Q: What does r2SCAN give for Li2MnNi4Ga3 [R-3m, no. 166]?
A: The computed Eg is 0.00 eV.

Task: estimate the r²SCAN+rVV10 result for Ba(OH)2 (barium hydroxide) [I4mm, no. 107].
Answer: computed Eg 4.84 eV

Task: estimate the HSE06 result for ordered BaMg0.5Hg0.5O2 [P4/mmm, no. 123].
Answer: computed Eg 1.66 eV

Q: What does HSE06 give for CaBe2As2 [P-3m1, no. 164]?
A: The computed Eg is 1.26 eV.

Task: estimate the PBE result for Pt2SCl2 [I-4m2] (no spin).
Answer: computed Eg 0.98 eV

Task: estimate the HSE06 result for Tl6SnI10 [P-31m].
Answer: computed Eg 0.98 eV

Q: What does HSE06 give for Rb2Tl8S5 [C2/m]?
A: The computed Eg is 1.37 eV.

Q: What does HSE06 give for NaHSe (sodium hydrogen selenide) [Ama2, no. 40]?
A: The computed Eg is 3.71 eV.

Q: What does DD-r²SCANH with spin-orbit coupling give for Ra2AcNbO6 [C2/m, no. 12]?
A: The computed Eg is 5.27 eV.

Q: What does HSE06 give for Cs2AgAuCl6 [P-1]?
A: The computed Eg is 2.10 eV.

Q: What does r²SCAN+U give for CrTeO3F3 [R3, no. 146]?
A: The computed Eg is 2.13 eV.

Q: What does HSE06 give for SnHPO3 (tin(II) phosphite) [Cc, no. 9]?
A: The computed Eg is 4.41 eV.

Task: estimate the HSE06 result for RbCrSe [P4/nmm, no. 129].
Answer: computed Eg 0.30 eV

Task: estimate the HSE06 result for LiCuSe [P4/nmm, no. 129].
Answer: computed Eg 1.76 eV

Task: estimate the HSE06 result for K2NbS3 [C2/m, no. 12].
Answer: computed Eg 1.89 eV

Q: What does an optimally tuned hybrid with spin-orbit coupling give for Cs3LuCl6 [I4/m, no. 87]?
A: The computed Eg is 8.53 eV.

Q: What does r2SCAN give for AgPa(BO3)2 [R-3, no. 148]?
A: The computed Eg is 2.44 eV.

Q: What does HSEsol give for BaSrHfO4 [Pnma]?
A: The computed Eg is 5.24 eV.

Task: estimate the r²SCAN+rVV10 result for VSeS [P63mc, no. 186].
Answer: computed Eg 0.19 eV

Task: estimate the HSE06 result for YMoSbO6 [P-421m, no. 113].
Answer: computed Eg 3.69 eV

Task: estimate the HSE06 result for KTaSe3 [Cmc21].
Answer: computed Eg 0.36 eV

Task: estimate the HSE06 result for Te3Cl2 (tritellurium dichloride) [P21/c, no. 14].
Answer: computed Eg 1.11 eV
When it is measured, the optical gap is 1.3 eV (powder, diffuse reflectance).

Q: What does HSE06 give for CaHgI3 [P-31m, no. 162]?
A: The computed Eg is 1.39 eV.

Task: estimate the GW (G0W0@HSE06) result for TlInCl2 [P21/m, no. 11] (start: HSE06).
Answer: computed Eg 3.00 eV